DFT results

[PET-OMat-S (machine-learned potential)] SnNbTi₂(001) (Cmcm, #63), slab thickness = 9.4 Å: E_surf = 1.7 J m-2